formula & space group & theory & result \\
\hline
ZrMo2Mn9 & Cm & r²SCAN & plasma frequency 1.68 eV; Fermi-surface rms average of vF 1.56 ×10⁵ m/s; ρλ 29.5 ×10⁻¹⁶ Ω m²; smallest principal plasma frequency 1.31 eV; maximum plasma frequency 1.94 eV; resistivity scaling figure of merit ρλ for the best axis 22.4 ×10⁻¹⁶ Ω m² \\
Sr2MgPd2Al & Ibam & r²SCAN & plasma frequency 4.04 eV; Fermi-surface rms average of vF 5.44 ×10⁵ m/s; ρλ 17.9 ×10⁻¹⁶ Ω m²; smallest principal plasma frequency 2.45 eV; maximum plasma frequency 4.73 eV; resistivity scaling figure of merit ρλ for the best axis 13.6 ×10⁻¹⁶ Ω m² \\
Mg5Zn24 & I-43m & r²SCAN & plasma frequency 5.43 eV; Fermi-surface rms average of vF 7.88 ×10⁵ m/s; ρλ 14.3 ×10⁻¹⁶ Ω m² \\
Mg2NiAs2 & P63/mmc & r²SCAN & plasma frequency 3.51 eV; Fermi-surface rms average of vF 3.50 ×10⁵ m/s; ρλ 17.2 ×10⁻¹⁶ Ω m²; smallest principal plasma frequency 3.35 eV; maximum plasma frequency 3.58 eV; resistivity scaling figure of merit ρλ for the best axis 16.1 ×10⁻¹⁶ Ω m² \\
Ca5P3 & P63/mcm & r²SCAN & plasma frequency 0.53 eV; Fermi-surface rms average of vF 2.26 ×10⁵ m/s; ρλ 416 ×10⁻¹⁶ Ω m²; smallest principal plasma frequency 0.37 eV; maximum plasma frequency 0.75 eV; resistivity scaling figure of merit ρλ for the best axis 233 ×10⁻¹⁶ Ω m² \\
VCr3Mn2 & Cm & r²SCAN & plasma frequency 2.94 eV; Fermi-surface rms average of vF 2.40 ×10⁵ m/s; ρλ 14.9 ×10⁻¹⁶ Ω m²; smallest principal plasma frequency 2.53 eV; maximum plasma frequency 3.39 eV; resistivity scaling figure of merit ρλ for the best axis 12.3 ×10⁻¹⁶ Ω m² \\
TaPdAl & I4mm & r²SCAN & plasma frequency 4.15 eV; Fermi-surface rms average of vF 5.24 ×10⁵ m/s; ρλ 16.6 ×10⁻¹⁶ Ω m²; smallest principal plasma frequency 3.77 eV; maximum plasma frequency 4.33 eV; resistivity scaling figure of merit ρλ for the best axis 14.2 ×10⁻¹⁶ Ω m² \\
UAl3C3 & P63/mmc & r²SCAN & plasma frequency 2.32 eV; Fermi-surface rms average of vF 3.77 ×10⁵ m/s; ρλ 35.7 ×10⁻¹⁶ Ω m²; smallest principal plasma frequency 0.17 eV; maximum plasma frequency 2.83 eV; resistivity scaling figure of merit ρλ for the best axis 23.9 ×10⁻¹⁶ Ω m² \\
Ag5Se & Cmmm & r²SCAN & plasma frequency 4.85 eV; Fermi-surface rms average of vF 9.09 ×10⁵ m/s; ρλ 20.3 ×10⁻¹⁶ Ω m²; smallest principal plasma frequency 4.27 eV; maximum plasma frequency 5.36 eV; resistivity scaling figure of merit ρλ for the best axis 17.2 ×10⁻¹⁶ Ω m² \\
YAlSn2 & P4/mmm & r²SCAN & plasma frequency 6.97 eV; Fermi-surface rms average of vF 10.5 ×10⁵ m/s; ρλ 11.1 ×10⁻¹⁶ Ω m²; smallest principal plasma frequency 6.95 eV; maximum plasma frequency 6.97 eV; resistivity scaling figure of merit ρλ for the best axis 11.1 ×10⁻¹⁶ Ω m² \\
YMg2Sb2 & P-3m1 & r2SCAN+rVV10 & plasma frequency 3.64 eV; Fermi-surface rms average of vF 6.23 ×10⁵ m/s; ρλ 23.8 ×10⁻¹⁶ Ω m²; smallest principal plasma frequency 0.82 eV; maximum plasma frequency 4.43 eV; resistivity scaling figure of merit ρλ for the best axis 16.2 ×10⁻¹⁶ Ω m² \\
CaAu2In5 & Immm & r²SCAN & plasma frequency 4.97 eV; Fermi-surface rms average of vF 8.65 ×10⁵ m/s; ρλ 18.1 ×10⁻¹⁶ Ω m²; smallest principal plasma frequency 4.37 eV; maximum plasma frequency 5.73 eV; resistivity scaling figure of merit ρλ for the best axis 13.7 ×10⁻¹⁶ Ω m² \\
V3FeRh2 & Cmmm & r²SCAN & plasma frequency 3.01 eV; Fermi-surface rms average of vF 2.22 ×10⁵ m/s; ρλ 13.7 ×10⁻¹⁶ Ω m²; smallest principal plasma frequency 2.31 eV; maximum plasma frequency 3.72 eV; resistivity scaling figure of merit ρλ for the best axis 9.07 ×10⁻¹⁶ Ω m² \\
La2IrPtZn4 & Amm2 & r²SCAN & plasma frequency 3.87 eV; Fermi-surface rms average of vF 5.06 ×10⁵ m/s; ρλ 17.6 ×10⁻¹⁶ Ω m²; smallest principal plasma frequency 3.08 eV; maximum plasma frequency 4.76 eV; resistivity scaling figure of merit ρλ for the best axis 11.8 ×10⁻¹⁶ Ω m² \\
Sc2CuAuSn2 & Pm & r²SCAN & plasma frequency 0.87 eV; Fermi-surface rms average of vF 2.41 ×10⁵ m/s; ρλ 170 ×10⁻¹⁶ Ω m²; smallest principal plasma frequency 0.77 eV; maximum plasma frequency 0.98 eV; resistivity scaling figure of merit ρλ for the best axis 144 ×10⁻¹⁶ Ω m² \\
TiWNi6 & P-6m2 & r²SCAN & plasma frequency 3.16 eV; Fermi-surface rms average of vF 3.40 ×10⁵ m/s; ρλ 17.9 ×10⁻¹⁶ Ω m²; smallest principal plasma frequency 3.15 eV; maximum plasma frequency 3.17 eV; resistivity scaling figure of merit ρλ for the best axis 16.7 ×10⁻¹⁶ Ω m² \\